DFT results

[MGGAC] Cl6MgSn [#149]: effective mass of electrons = 0.48 m_0
[rVV10] COSe [R3m] (remark: doubtful): effective mass of electrons = 1.27 m_0
[EV93] ordered Y2S0.5Se2.5 [#12]: effective mass of electrons = 0.45 m_0
[MS-PBEl] ZnAl2O4 [P-42m]: effective mass of electrons = 0.36 m_0
[TPSS] Ga8P7Sb [I-42m], +1.6% biaxial strain in the (001) plane, other dimensions held: effective mass of electrons = 0.11 m_0
[DFT (LDA)] Cl2F3ISi [#64], under 1 GPa pressure: effective mass of electrons = 1.51 m_0
[r2SCAN+D3(BJ)] C7H5NO5 [#2], ε_biax = -1.6% in the (100) plane (remark: doubtful): effective mass of electrons = 3.34 m_0
[DFT-r2SCAN] ordered Al0.5Ga0.5N [#156], under uniaxial strain of +2.4% in the [11-20] direction, other dimensions fixed: effective mass of electrons = 0.24 m_0
[MGGAC] MgPdO3 [P63/mmc]: effective mass of electrons = 1.58 m_0
[HSE06+D3] C4H8N2O2Se [#2], ε_[010] = +1.5%, uniaxial (remark: doubtful: the differences between the cells may be largely numerical noise or rounding): effective mass of electrons = 3.20 m_0
[DFT-HSE06] F2INaSn [#11]: effective mass of electrons = 0.70 m_0
[DFT-HSE06] Pb5SrTe6 [#12]: effective mass of electrons = 0.17 m_0
[DFT-r2SCAN] La4O12Ti3 [#148], +3.6% [11-20]/[1-100] shear strain: effective mass of electrons = 1.64 m_0
[DFT-r2SCAN] Ag2GeS3 [#36]: effective mass of electrons = 0.17 m_0
[DFT-r2SCAN] ordered Mg0.5Cd0.25Hg0.25Se0.25Te0.75 [#6]: effective mass of electrons = 0.14 m_0
[DFT-PBEsol] CsNaS2Zn [#15]: effective mass of electrons = 0.25 m_0
[DFT-r2SCAN] Au2O4Zn [#88]: effective mass of electrons = 1.40 m_0
[DFT-PBEsol] C-type lutetium pyrosilicate, under 4.5 GPa pressure: effective mass of electrons = 0.46 m_0
[rVV10] C6H6N2O2Te [#2], ε_biax = +2% in the (001) plane: effective mass of electrons = 1.94 m_0
[DFT-HSE06] C4H7I2NTe2 [#9], ε_[001] = +1.2%, uniaxial (remark: doubtful): effective mass of electrons = 1.79 m_0
[DFT-HSE06] ordered Cd0.6Zn0.4Se0.8Te0.2 [#160]: effective mass of electrons = 0.11 m_0
[DFT-PBEsol] tribarium tungstate [#225]: effective mass of electrons = 0.63 m_0
[DFT-r2SCAN] La2LuO9Sc3 [#156]: effective mass of electrons = 1.63 m_0
[DFT (LDA)] Ag2Br5HfI [#107]: effective mass of electrons = 0.35 m_0
[OFR2] Ca4ClPS2 [#139] (remark: doubtful): effective mass of electrons = 0.42 m_0
[DFT-PBEsol] Al4As3CdSbSe [#6], ε_biax = +2.25% in the (100) plane: effective mass of electrons = 0.08 m_0
[r2SCAN+D3(BJ)] sulfur [#14] (remark: doubtful): effective mass of electrons = 1.50 m_0
[DFT-HSE06] HgLi2S2Se2Si [#42]: effective mass of electrons = 0.22 m_0
[DFT-r2SCAN] CdPb4S2Te3 [#8], under 2 GPa pressure: effective mass of electrons = 0.24 m_0
[DFT-r2SCAN] Cd3S2Se4Zn3 [#6], ε_biax = +1.6% in the (001) plane: effective mass of electrons = 0.12 m_0
[DFT-r2SCAN] H2LuO2S2Y [#6], (001) in-plane biaxial strain of +2.4%, no out-of-plane cell relaxation: effective mass of electrons = 1.51 m_0
[mBEEF] CdSb4Sc4Se [#160], fixed CdAl4Sb4Se cell: effective mass of electrons = 2.35 m_0